Simulation summary

DFT-PBEsol gives orthorhombic zirconium cobalt silicide ZrCoSi (Pnma, #62) (-1.2% biaxial strain in the (010) plane) a mean density of states in a window of roughly ±0.4 eV centred on EF of 0.710 states/eV per atom, an E(ε) − E(0) of 4.161 meV atom⁻¹ and a direction-averaged in-plane stress σip (positive for tension) of -3.897 GPa. r2SCAN+D3(BJ) predicts that monoclinic tungsten titanium sulfide WTiS4 (Cm, #8) has an average of the 6 shortest interatomic distances from the Ti site of 2.431 Å. SevenNet-0 (machine-learned potential) gives Al6S2OSe6 (Imm2) a ΔEf of -1.09 eV atom⁻¹. DFT-PBEsol gives orthorhombic Cr2OTeCl2 (Pmmn, #59) (at 1 GPa) a net magnetic moment μ of 1.07 μB per atom.